{"formula": "zinc-blende GaP", "case": "(V(P) + Hᵢ) complex, charge -1, spin 1/2, about Cs symmetry, nucleus: P with 4 Ga at 2.35 to 2.39 Å, 2.39 Å from the atom with the most spin, mean of 2 alike", "xc": "r2SCAN on HSE06 geometries", "remark": "the isotropic part lacks core polarization", "isotropic ³¹P hyperfine coupling constant [MHz]": 107, "³¹P anisotropic hyperfine coupling constant b (A∥ = a + 2b) [MHz]": 14.0}